| formula | case | functional | remark | minimum B–H bond length [angstrom] | d_max(B–H) [angstrom] | min. B-Si bond length (to surface) [angstrom] | d_max(B–Si) to the surface [angstrom] | Δz above the uppermost heavy atom of the adsorbate-free surface [angstrom] |
|---|---|---|---|---|---|---|---|---|
| bare Si(100), with buckled dimers (p(2×2)) | B atom (bonded to 3 H, and to 2 Si of the surface) of intact adsorbed BH3, coverage 0.85 per nm² | r2SCAN+rVV10 | partly dissociated, with a bond stretched by over 18% | 1.20 | 1.42 | 2.03 | 2.28 | 1.4 |